- single Cd atom on freestanding graphene with a divacancy whose 4 edge carbons each bind a single H, where it lands: r²SCAN+rVV10 Bader charge of Cd 0.04 e, Hirshfeld moment of Cd 0.00 μB, net spin moment 0 μB, shortest Cd-H distance 3.21 Å, shortest Cd-C distance 3.43 Å
- gas-phase reaction HfCl3(NEt2) → HfCl2(NEt2) + Cl: ωB97M-V//PBE0-D3(BJ) (remark: not checked against measurements) bond dissociation enthalpy at 298 K 515.9 kJ/mol, Gibbs energy of reaction at 298 K and 1 bar 474 kJ/mol, Gibbs energy of reaction at 500 K and 1 bar 445 kJ/mol, Gibbs energy of reaction at 700 K and 1 bar 415 kJ/mol
- amorphous 2:1:2 indium-gallium-zinc oxide, O atom (bonded to 2 In, 1 Ga and 1 Zn; 3.82 Å from the defect) at an O vacancy holding one H (charge -1; as H on metal; the missing O was bonded to 3 In; nearest metals In at 2.1 Å, In at 2.1 Å, In at 2.2 Å, Ga at 3.3 Å and In at 3.3 Å): r2SCAN (remark: not checked against measurements; a learned potential made the glass; metals trap two of the electrons, and in HSE06 such forms are almost never as stable as charge +1; without the cell's charged background, about 0.2 eV higher per unit of positive charge; with the core hole its sign may differ) initial-state O 1s binding-energy shift (relative to its element's mean in the defect-free film) 0.41 eV, initial-state O 1s binding-energy shift (relative to the same atom without the defect) 0.22 eV
- Mo(110)/bcc-Ta(110) (coincidence interface, interfacial solute: Cl), one solute atom per 0.63 nm², matched at 9:8 surface cells, rotated by 19.5°, Ta strained by 1.1% and 1.1%: r2SCAN (remark: this method missed its lab check; an idealized interface, with no sites tried inside the Ta; an atom of the conductor has entered the other material) Rice-Wang change in the work of separation per solute atom (negative if embrittling) (solute on the Mo fracture surface) -5.53 eV, change in the work of separation per area (solute on the Mo fracture surface) -1.40 J/m²
- bare amorphous InGaZnO4, Pt atom (bonded to 8 C) of intact adsorbed Pt(MeCp)Me3, coverage 0.86 per nm²: HSE06 ΔSCF on r²SCAN+rVV10 geometries (remark: not checked against measurements; one small patch, and a learned potential made the glass; less sure for a transition metal in a compound) core-level Pt 4f7/2 binding-energy shift (relative to Pt bonded to 8 C in gaseous Pt(MeCp)Me3) 0.74 eV
- gas-phase reaction TeMeCl → TeCl + Me: PBE0-D3(BJ) (remark: spin-orbit coupling is treated only roughly) bond dissociation enthalpy at 298 K 218.5 kJ/mol, reaction entropy at 298 K and 1 bar 133 J/(mol K)
- layered hexagonal (held flat) Ga0.75Sc0.25N with Y on 12.5% of the cation sites, stress-free, one quasi-random Ga30Sc12Y6N48 cell: r²SCAN+rVV10 effective coordination number of Ga 3.8, mean bond length of Ga 1.996 Å, effective coordination number of Y 4.8, mean bond length of Y 2.249 Å, effective coordination number of Sc 4.6, mean bond length of Sc 2.135 Å
- Si-for-W substitution at the (211) twin boundary in C11b WSi₂, substituting for W 1.1 Å from the boundary plane, one antisite atom per 0.85 nm²: r2SCAN (remark: not checked against measurements) segregation energy from a substitutional site in bulk WSi2 (negative if bound) -2.57 eV
- amorphous In-Ga-O with In:Ga = 2:1, In atom (bonded to 6 O; 2.80 Å from the defect) at interstitial H (charge +1; as a hydroxyl; nearest metals In at 2.5 Å, In at 2.6 Å, Ga at 2.6 Å, In at 2.6 Å and In at 2.7 Å): r2SCAN (remark: such values missed their lab check, which had only other elements; a learned potential made the glass) quadrupole coupling C_Q of ¹¹⁵In 183 MHz, field-gradient asymmetry η 0.72
- polar orthorhombic (Pca2_1) ZrO₂, Ga on 6.25% of cation sites, Sc on 6.25% of cation sites, compensating O vacancies on 3.12% of O sites, stress-free, one quasi-random Zr28Ga2Sc2O62 cell: HSE06 (remark: the polar phase is strongly distorted; linear only in small fields) mean static permittivity (at fixed strain) 30.8, static permittivity along the long axis a (at fixed strain) 20.3, static permittivity along b (at fixed strain) 30.0, static permittivity along the polar axis c (at fixed strain) 42.2
- the gas-phase dissociative ionization e⁻ + WOCl4 → WOCl3⁺ + Cl + 2 e⁻: PBE0-D3(BJ)//ωB97X-D3(BJ) (remark: not checked against measurements) thermochemical threshold energy at 0 K 10.93 eV
- a rearranged form of amorphous Al2O3 with F, after adsorbing 5.4 HF per nm², 1.11 nm² cell: r²SCAN+rVV10 (remark: a rebuilt layer, which a real surface needn't reach; from a provisional projection; one patch of a glass that a learned potential made) mean ICOHP of the intact back bonds to Al before the modification (surface O bonded to 1 H of the added atoms) -6.03 eV, mean ICOHP of the intact back bonds to Al after the modification (surface O bonded to 1 H of the added atoms) -5.64 eV